Calculated properties

Co2AuSi4 (R-3m), Ge-on-Si substitution (Ge_{Si}) (10-fold site), 1-in-16 replacement by r2SCAN-L (remark: doubtful: it includes the strain energy of another functional's geometry) -> substitution energy 0.7 eV
Ti3NbN (R-3m), vanadium-on-Nb substitution, 1-in-7 replacement by LDA (remark: doubtful: it includes the strain energy of another functional's geometry) -> substitution energy 0.2 eV